Computed values

PBE predicts that FeNiB2 (space group Pmn21, orthorhombic) ([001]–[010] shear strain: +2.25%) has a mean NN distance of 1.963 Å, a shortest B–neighbor distance in the first coordination shell of 1.841 Å and a largest B–ligand distance in the first coordination shell of 2.196 Å.

r2SCAN predicts that Mg4Zn3O7 (space group R-3m, rhombohedral) (+2.4% biaxial (0001) strain at constant perpendicular cell length) has a mean NN distance of 2.146 Å, a shortest Mg–neighbor distance in the first coordination shell of 2.132 Å and a largest Mg–ligand distance in the first coordination shell of 2.148 Å.

r2SCAN predicts that Cs3Sb (caesium antimonide) (space group P63/mmc, hexagonal) (same cell size and shape as Cs3As) has a mean NN distance of 3.709 Å and a mean bond length between the Sb site and its 6 nearest neighbours of 3.709 Å.

PBEsol gives YSc2GaN4 (space group C2/m, monoclinic) (-3.6% [001] uniaxial strain, lateral dimensions fixed) a mean NN distance of 2.119 Å, a shortest N–neighbor distance in the first coordination shell of 2.060 Å and a largest N–ligand distance in the first coordination shell of 2.535 Å.

PBE predicts that RuSi (ruthenium monosilicide) (space group P213, cubic) (same cell size and shape as FeSi) has a mean NN distance of 2.313 Å and a mean bond length between the Ru site and its 13 nearest neighbours of 2.554 Å.

PBE predicts that WTiO4 (space group Pmn21, orthorhombic) ([010]–[001] shear strain: +1.2%) has a mean NN distance of 1.951 Å, a shortest O–neighbor distance in the first coordination shell of 1.896 Å and a largest O–ligand distance in the first coordination shell of 2.114 Å.

PBEsol predicts that ScSi2TaO8 (space group I-4m2, tetragonal) (+1.5% biaxial (110) strain at constant perpendicular cell length) has a mean NN distance of 1.719 Å, a shortest Si–neighbor distance in the first coordination shell of 1.645 Å and a largest Si–ligand distance in the first coordination shell of 1.646 Å.

PBEsol gives a nanosheet of GeCrTe3 (strained +3.2% along both in-plane axes) a mean NN distance of 2.611 Å, a thickness t measured between outermost atomic centres of 3.280 Å, a shortest Cr–neighbor distance in the first coordination shell of 2.757 Å and a largest Cr–ligand distance in the first coordination shell of 2.757 Å.